Calculated properties

[detailed balance with unit sticking on rev-vdW-DF2] SiHI3* on Si-terminated TiSi2(021) (C49 phase, cell with a < c < b) (remark: this method missed its lab check on binding energies): log10(k_des/s⁻¹) at 200 °C = 10.7, log10(k_des/s⁻¹) at 300 °C = 11.7, log10(k_des/s⁻¹) at 400 °C = 12.4
[detailed balance with unit sticking on rev-vdW-DF2] CHCCCH adsorbed on the Mo(110) surface (remark: this method missed its lab check on binding energies): log10(k_des/s⁻¹) at 200 °C = -43.5, log10(k_des/s⁻¹) at 300 °C = -32.7, log10(k_des/s⁻¹) at 400 °C = -25.1
[detailed balance with unit sticking on r2SCAN+rVV10//rev-vdW-DF2] CH2NH adsorbed on the Ir(111) surface (remark: the same calculation in rev-vdW-DF2 missed its lab check on binding energies): log10(k_des/s⁻¹) at 200 °C = -4.1, log10(k_des/s⁻¹) at 300 °C = -0.3, log10(k_des/s⁻¹) at 400 °C = 2.4
[detailed balance with unit sticking on r2SCAN+rVV10//rev-vdW-DF2] CH3NC(CH3)NCH2 adsorbed on Ni-terminated δ-Ni2Si(100) (axes b < a < c) (remark: the same calculation in rev-vdW-DF2 missed its lab check on binding energies): log10(k_des/s⁻¹) at 200 °C = -13.5, log10(k_des/s⁻¹) at 300 °C = -7.9, log10(k_des/s⁻¹) at 400 °C = -4.0
[detailed balance with unit sticking on rev-vdW-DF2] AlH(N(CH3)2)2 adsorbed on Al-terminated Al3Ti(110) (remark: this method missed its lab check on binding energies): log10(k_des/s⁻¹) at 200 °C = -9.4, log10(k_des/s⁻¹) at 300 °C = -4.4, log10(k_des/s⁻¹) at 400 °C = -0.9
[detailed balance with unit sticking on r2SCAN+rVV10//rev-vdW-DF2] AlH2F adsorbed on the Rh(111) surface (remark: the same calculation in rev-vdW-DF2 missed its lab check on binding energies; a bond is so stretched that an adsorbate may be little more than its pieces; the slab's lower magnetic state isn't used): log10(k_des/s⁻¹) at 200 °C = -26.8, log10(k_des/s⁻¹) at 300 °C = -19.3, log10(k_des/s⁻¹) at 400 °C = -14.1
[detailed balance with unit sticking on r2SCAN+rVV10//rev-vdW-DF2] N2* on N/Ti-terminated TiN(100) (remark: the same calculation in rev-vdW-DF2 missed its lab check on binding energies): log10(k_des/s⁻¹) at 200 °C = 9.7, log10(k_des/s⁻¹) at 300 °C = 10.6, log10(k_des/s⁻¹) at 400 °C = 11.1
[detailed balance with unit sticking on rev-vdW-DF2] SiH3CH2CHCH2 adspecies on the Si termination of CoSi2(111) (remark: this method missed its lab check on binding energies): log10(k_des/s⁻¹) at 200 °C = 11.0, log10(k_des/s⁻¹) at 300 °C = 12.2, log10(k_des/s⁻¹) at 400 °C = 13.0
[detailed balance with unit sticking on rev-vdW-DF2] MoF6 adsorbed on Si-terminated Mo5Si3(110) (remark: this method missed its lab check on binding energies): log10(k_des/s⁻¹) at 200 °C = -0.5, log10(k_des/s⁻¹) at 300 °C = 2.2, log10(k_des/s⁻¹) at 400 °C = 4.1
[detailed balance with unit sticking on optB88-vdW//rev-vdW-DF2] CH3CHCH2 adsorbate on γ-phase TiAl(110) with Al termination (remark: the same calculation in rev-vdW-DF2 missed its lab check on binding energies): log10(k_des/s⁻¹) at 200 °C = 11.6, log10(k_des/s⁻¹) at 300 °C = 12.2, log10(k_des/s⁻¹) at 400 °C = 12.6
[detailed balance with unit sticking on rev-vdW-DF2] SiH3N(CH3)2 on tetragonal MoSi2(112) with Si termination (remark: this method missed its lab check on binding energies): log10(k_des/s⁻¹) at 200 °C = 5.3, log10(k_des/s⁻¹) at 300 °C = 7.4, log10(k_des/s⁻¹) at 400 °C = 8.9
[detailed balance with unit sticking on r2SCAN+rVV10//rev-vdW-DF2] Ni(PF3)4 adspecies on the Si termination of NiSi2(111) (remark: the same calculation in rev-vdW-DF2 missed its lab check on binding energies): log10(k_des/s⁻¹) at 200 °C = 12.2, log10(k_des/s⁻¹) at 300 °C = 13.0, log10(k_des/s⁻¹) at 400 °C = 13.6
[detailed balance with unit sticking on RPBE//rev-vdW-DF2] AlH(N(CH3)2)2 adsorbed on the mixed Al/Ni termination of NiAl(110) (remark: the same calculation in rev-vdW-DF2 missed its lab check on binding energies): log10(k_des/s⁻¹) at 200 °C = 7.9, log10(k_des/s⁻¹) at 300 °C = 9.9, log10(k_des/s⁻¹) at 400 °C = 11.3
[detailed balance with unit sticking on r2SCAN+rVV10//rev-vdW-DF2] HCN* on Hf/N-terminated HfN(100) (remark: the same calculation in rev-vdW-DF2 missed its lab check on binding energies; the program warned about an electronic state): log10(k_des/s⁻¹) at 200 °C = -6.5, log10(k_des/s⁻¹) at 300 °C = -2.4, log10(k_des/s⁻¹) at 400 °C = 0.4
[detailed balance with unit sticking on r2SCAN+rVV10//rev-vdW-DF2] NO adsorbed on Si-terminated IrSi(011) (axes b < a < c) (remark: the same calculation in rev-vdW-DF2 missed its lab check on binding energies): log10(k_des/s⁻¹) at 200 °C = 1.8, log10(k_des/s⁻¹) at 300 °C = 4.4, log10(k_des/s⁻¹) at 400 °C = 6.3
[detailed balance with unit sticking on optB88-vdW//rev-vdW-DF2] cyclo[CH2CH2CH2CH2CH2CH2CH2CH2] adsorbate on the Al-terminated θ-CuAl2(001) facet (remark: the same calculation in rev-vdW-DF2 missed its lab check on binding energies): log10(k_des/s⁻¹) at 200 °C = 9.8, log10(k_des/s⁻¹) at 300 °C = 10.8, log10(k_des/s⁻¹) at 400 °C = 11.6
[detailed balance with unit sticking on optB88-vdW//rev-vdW-DF2] Si-terminated HfSi(210) (lattice constants b < c < a) with adsorbed HCN (remark: the same calculation in rev-vdW-DF2 missed its lab check on binding energies): log10(k_des/s⁻¹) at 200 °C = -0.4, log10(k_des/s⁻¹) at 300 °C = 2.6, log10(k_des/s⁻¹) at 400 °C = 4.7
[detailed balance with unit sticking on rev-vdW-DF2] PtF5 adsorbed on the Pt(111) surface (remark: this method missed its lab check on binding energies): log10(k_des/s⁻¹) at 200 °C = -19.2, log10(k_des/s⁻¹) at 300 °C = -12.8, log10(k_des/s⁻¹) at 400 °C = -8.3
[detailed balance with unit sticking on rev-vdW-DF2] MoH2Cp2 adsorbed on Mo/N-terminated β-Mo2N(001) (remark: this method missed its lab check on binding energies): log10(k_des/s⁻¹) at 200 °C = -23.7, log10(k_des/s⁻¹) at 300 °C = -16.4, log10(k_des/s⁻¹) at 400 °C = -11.2
[detailed balance with unit sticking on r2SCAN+rVV10//rev-vdW-DF2] atomic I adsorbed on Ru(0001) (remark: the same calculation in rev-vdW-DF2 missed its lab check on binding energies): log10(k_des/s⁻¹) at 200 °C = -26.9, log10(k_des/s⁻¹) at 300 °C = -19.8, log10(k_des/s⁻¹) at 400 °C = -14.7
[detailed balance with unit sticking on r2SCAN+rVV10//rev-vdW-DF2] SiCl3CH3 adsorbed on W(110) (remark: the same calculation in rev-vdW-DF2 missed its lab check on binding energies): log10(k_des/s⁻¹) at 200 °C = 8.5, log10(k_des/s⁻¹) at 300 °C = 9.7, log10(k_des/s⁻¹) at 400 °C = 10.6
[detailed balance with unit sticking on r2SCAN+rVV10//rev-vdW-DF2] MoOI2 adspecies on the Si termination of Mo3Si(110) (remark: the same calculation in rev-vdW-DF2 missed its lab check on binding energies): log10(k_des/s⁻¹) at 200 °C = -29.8, log10(k_des/s⁻¹) at 300 °C = -21.2, log10(k_des/s⁻¹) at 400 °C = -15.3
[detailed balance with unit sticking on optB88-vdW//rev-vdW-DF2] AlCl* on Al/Ir-terminated IrAl(110) (remark: the same calculation in rev-vdW-DF2 missed its lab check on binding energies): log10(k_des/s⁻¹) at 200 °C = -17.8, log10(k_des/s⁻¹) at 300 °C = -11.9, log10(k_des/s⁻¹) at 400 °C = -7.8
[detailed balance with unit sticking on rev-vdW-DF2] CH2CHCHO adsorbed on the Ni(111) surface (remark: this method missed its lab check on binding energies): log10(k_des/s⁻¹) at 200 °C = -0.7, log10(k_des/s⁻¹) at 300 °C = 2.6, log10(k_des/s⁻¹) at 400 °C = 4.9